Computed values

α-cristobalite SiO2(101) with 4.9 single silanols per nm², band of the O-H stretch of hydrogen-bonded OH bonded to Si (the higher in wavenumber of 2 such; one mode per cell) at the reacting site after the step O-SiMe3* + SiH(NMe2)3 → O-SiH(NMe2)2* + SiMe3(NMe2) (earlier: SiMe3(NMe2) binds at O-H and loses NMe2 as HNMe2), 1.6 nm² cell by GGA-PBEsol (remark: such values missed their lab check in r2SCAN+rVV10; the product may have lower forms) -> harmonic frequency 3221 cm-1